Simulation summary

RbZn2VMoO8 (space group C2/c) by DFT (r2SCAN) → formation enthalpy -2.13 eV per atom